First-principles data

1. iron platinum, (110) surface slab, thickness ≈ 11 Å, indexed as {100} in the underlying cubic cell, Si substituted for the outermost Fe: GGA-PBEsol work function 4.9 eV
2. monoclinic InAl₅(0 1 0) (C2/m), 9.1 Å thin film: GGA-PBE work function 4.0 eV